{"formula": "chlorine occupying one selenium site in a single layer of 2H-WSe2 in vacuum with both in-plane lattice constants expanded by 4%", "xc": "r2SCAN+rVV10", "remark": "depends on the cell's size; a lower bound, as the guest's own compounds aren't counted; not checked against measurements", "formation energy of the neutral defect under W-rich conditions, with μ_Cl referenced to Cl2 gas [eV]": 0.12, "formation energy of the neutral defect under Se-rich conditions, with μ_Cl referenced to Cl2 gas [eV]": 0.86}
{"formula": "Mo-site Os in free-standing 2H-MoTe2 single layer", "xc": "r2SCAN+rVV10", "remark": "not checked against measurements", "E^f[D^0] with hcp Os and bcc Mo as reservoirs [eV]": 1.93}
{"formula": "Mn on W's site beside an adatom of H in free-standing monolayer 2H-WS2", "xc": "hybrid DFT (HSE06)", "remark": "a hybrid suits the metal reservoir poorly; a lower bound, as the guest's own compounds aren't counted; not checked against measurements", "formation energy when neutral (W-rich, with Mn from α-Mn and H from H2 gas) [eV]": 2.89, "formation energy when neutral (S-rich, with Mn from α-Mn and H from H2 gas) [eV]": 0.15}
{"formula": "Nb_Mo + H adatom pair in a suspended 2H-MoS2 monolayer", "xc": "hybrid DFT (HSE06)", "remark": "the same atoms are lower as another defect; a lower bound, as the guest's own compounds aren't counted; not checked against measurements", "neutral defect formation energy under Mo-rich conditions (Nb referenced to bcc Nb, H to H2 gas) [eV]": -0.38, "neutral defect formation energy under S-rich conditions (Nb referenced to bcc Nb, H to H2 gas) [eV]": -3.30}
{"formula": "As substitutional at the In site of freestanding single-layer InSe", "xc": "rev-vdW-DF2", "remark": "its spin or shape changed in this method; a lower bound, as the guest's own compounds aren't counted; not checked against measurements", "ΔHf(q = 0), In-rich, As referenced to its elemental solid [eV]": 1.82, "ΔHf(q = 0), Se-rich, As referenced to its elemental solid [eV]": 0.93}
{"formula": "free-standing 1T-PtSe2 monolayer with Ti at the Se site", "xc": "rev-vdW-DF2", "remark": "depends on the cell's size; the same atoms are lower as another defect; not checked against measurements", "formation energy when neutral (from hcp Ti and solid Se) [eV]": 0.70}
{"formula": "W on N's site in free-standing monolayer h-BN", "xc": "hybrid DFT (HSE06)", "remark": "depends on the cell's size; not checked against measurements", "formation energy when neutral (from bcc W and N2 gas) [eV]": 11.36}